Simulation summary

When SrZrO3/La0.5Y0.5LuO3, coherently strained to (001)-oriented SrZr0.25Sn0.75O3 is calculated with a dielectric-dependent hybrid + spin-orbit coupling (remark: this method failed a lab check: barrier for electrons), the conduction-band offset (La0.5Y0.5LuO3 minus SrZrO3) is 1.54 eV.
We ran HSE06 + spin-orbit coupling on GaAsP (P content 75%)/InAlAs (In content 6.25%), coherently strained to (001)-oriented In0.1875Ga0.8125P and found that its conduction-band offset (In0.0625Al0.9375As minus GaAs0.25P0.75) is -0.373 eV, its valence-band offset (GaAs0.25P0.75 minus In0.0625Al0.9375As) is 0.0649 eV, its computed band gap E_g of GaAs0.25P0.75 is 2.02 eV and its computed band gap E_g of In0.0625Al0.9375As is 1.72 eV.
We ran HSE06 + spin-orbit coupling on SiGe (Ge content 81.25%)/Ge, coherently strained to (001)-oriented Si0.1875Ge0.8125 and found that its conduction-band offset (Ge minus Si0.1875Ge0.8125) is -0.0233 eV, its valence-band offset (Si0.1875Ge0.8125 minus Ge) is -0.193 eV, its computed band gap E_g of Si0.1875Ge0.8125 is 0.926 eV and its computed band gap E_g of Ge is 0.710 eV.
We ran HSE06 + spin-orbit coupling on In0.6875Al0.125Ga0.1875As/In0.6875Al0.3125As0.1875P0.8125, coherently strained to (001)-oriented InP and found that its conduction-band offset (In0.6875Al0.3125As0.1875P0.8125 minus In0.6875Al0.125Ga0.1875As) is 0.578 eV, its valence-band offset (In0.6875Al0.125Ga0.1875As minus In0.6875Al0.3125As0.1875P0.8125) is 0.411 eV, its computed band gap E_g of In0.6875Al0.125Ga0.1875As is 0.708 eV and its computed band gap E_g of In0.6875Al0.3125As0.1875P0.8125 is 1.70 eV.
When AlAs0.5Sb0.5/GaAs0.5Sb0.5 on GaAs0.5Sb0.5(001) is calculated with HSE06 + spin-orbit coupling, the conduction-band offset (GaAs0.5Sb0.5 minus AlAs0.5Sb0.5) is -0.370 eV, the valence-band offset (AlAs0.5Sb0.5 minus GaAs0.5Sb0.5) is -0.442 eV, the computed band gap E_g of AlAs0.5Sb0.5 is 1.57 eV and the computed band gap E_g of GaAs0.5Sb0.5 is 0.754 eV.
When InGaAs (In content 25%)/In0.3125Al0.6875As0.5625Sb0.4375, coherently strained to (001)-oriented InP is calculated with HSE06 + spin-orbit coupling, the conduction-band offset (In0.3125Al0.6875As0.5625Sb0.4375 minus In0.25Ga0.75As) is 0.861 eV, the valence-band offset (In0.25Ga0.75As minus In0.3125Al0.6875As0.5625Sb0.4375) is -0.0854 eV, the computed band gap E_g of In0.25Ga0.75As is 0.609 eV and the computed band gap E_g of In0.3125Al0.6875As0.5625Sb0.4375 is 1.38 eV.
We ran HSE06 + spin-orbit coupling on Mg0.125Zn0.875O/Mg0.125Cd0.125Zn0.75O on GaN(10−10) and found that its conduction-band offset (Mg0.125Cd0.125Zn0.75O minus Mg0.125Zn0.875O) is -0.272 eV, its computed band gap E_g of Mg0.125Zn0.875O is 2.74 eV and its computed band gap E_g of Mg0.125Cd0.125Zn0.75O is 2.41 eV.
When In0.25Ga0.75N/GaN on GaN(0001) is calculated with HSE06 + spin-orbit coupling, the conduction-band offset (GaN minus In0.25Ga0.75N) is 0.656 eV, the computed band gap E_g of In0.25Ga0.75N is 2.30 eV and the computed band gap E_g of GaN is 3.22 eV.
When AlGaAs (Al content 25%)/GaAsP (P content 18.75%), coherently strained to (001)-oriented GaAs is calculated with HSE06 + spin-orbit coupling, the conduction-band offset (GaAs0.8125P0.1875 minus Al0.25Ga0.75As) is -0.0757 eV, the valence-band offset (Al0.25Ga0.75As minus GaAs0.8125P0.1875) is -0.0884 eV, the computed band gap E_g of Al0.25Ga0.75As is 1.62 eV and the computed band gap E_g of GaAs0.8125P0.1875 is 1.46 eV.
We ran HSE06 + spin-orbit coupling on CdS0.25Se0.0625Te0.6875/CdTe, coherently strained to (001)-oriented CdTe and found that its conduction-band offset (CdTe minus CdS0.25Se0.0625Te0.6875) is 0.290 eV, its valence-band offset (CdS0.25Se0.0625Te0.6875 minus CdTe) is -0.107 eV, its computed band gap E_g of CdS0.25Se0.0625Te0.6875 is 1.08 eV and its computed band gap E_g of CdTe is 1.27 eV.
We ran HSE06 + spin-orbit coupling on AlGaN (Al content 50%)/AlGaN (Al content 62.5%), coherently strained to (0001)-oriented AlN and found that its conduction-band offset (Al0.625Ga0.375N minus Al0.5Ga0.5N) is 0.170 eV, its computed band gap E_g of Al0.5Ga0.5N is 4.37 eV and its computed band gap E_g of Al0.625Ga0.375N is 4.69 eV.
When InAs/InGaAs (In content 56.25%), coherently strained to (001)-oriented InP is calculated with HSE06 + spin-orbit coupling, the conduction-band offset (In0.5625Ga0.4375As minus InAs) is 0.148 eV, the valence-band offset (InAs minus In0.5625Ga0.4375As) is 0.134 eV, the computed band gap E_g of InAs is 0.319 eV and the computed band gap E_g of In0.5625Ga0.4375As is 0.601 eV.
We ran HSE06 + spin-orbit coupling on In0.5Ga0.5P/In0.375Al0.625As0.1875P0.8125 on GaAs(001) and found that its conduction-band offset (In0.375Al0.625As0.1875P0.8125 minus In0.5Ga0.5P) is -0.0373 eV, its valence-band offset (In0.5Ga0.5P minus In0.375Al0.625As0.1875P0.8125) is 0.182 eV, its computed band gap E_g of In0.5Ga0.5P is 1.94 eV and its computed band gap E_g of In0.375Al0.625As0.1875P0.8125 is 2.08 eV.
When AlAsP (P content 43.75%)/Al0.0625Ga0.9375As0.5P0.5, coherently strained to (001)-oriented GaAs is calculated with HSE06 + spin-orbit coupling, the conduction-band offset (Al0.0625Ga0.9375As0.5P0.5 minus AlAs0.5625P0.4375) is 0.373 eV, the valence-band offset (AlAs0.5625P0.4375 minus Al0.0625Ga0.9375As0.5P0.5) is -0.537 eV, the computed band gap E_g of AlAs0.5625P0.4375 is 1.91 eV and the computed band gap E_g of Al0.0625Ga0.9375As0.5P0.5 is 1.75 eV.
When GaAs/Al0.625Ga0.375As0.625P0.375, coherently strained to (001)-oriented GaAs is calculated with HSE06 + spin-orbit coupling, the conduction-band offset (Al0.625Ga0.375As0.625P0.375 minus GaAs) is 0.119 eV, the valence-band offset (GaAs minus Al0.625Ga0.375As0.625P0.375) is 0.482 eV, the computed band gap E_g of GaAs is 1.30 eV and the computed band gap E_g of Al0.625Ga0.375As0.625P0.375 is 1.90 eV.
When Zn0.1875Mg0.8125S0.5625Se0.4375/CdMgSe (Cd content 75%), coherently strained to (001)-oriented InP is calculated with HSE06 + spin-orbit coupling, the conduction-band offset (Cd0.75Mg0.25Se minus Zn0.1875Mg0.8125S0.5625Se0.4375) is -0.963 eV, the valence-band offset (Zn0.1875Mg0.8125S0.5625Se0.4375 minus Cd0.75Mg0.25Se) is -0.706 eV, the computed band gap E_g of Zn0.1875Mg0.8125S0.5625Se0.4375 is 3.48 eV and the computed band gap E_g of Cd0.75Mg0.25Se is 1.81 eV.